Computed values

formula	symmetry	theory	result
ZnMn$_2$F$_6$	Pnnm	HSE06	highest Mn on-site moment magnitude within atom-centered spheres 4.25 μB
C$_{22}$H$_{30}$CuN$_4$O$_{14}$S$_2$	P-1	r²SCAN+rVV10	density of states effective mass for electrons 14 mₑ; effective DOS N$_c$ (T = 300 K) 1.3e+21 per cm³; gap to the next-higher conduction band in the same spin channel 0.92 eV; spin splitting between the conduction band edges 0.90 eV; hole DOS effective mass 13 mₑ; valence band effective density of states N$_v$ at 300 K 1.1e+21 per cm³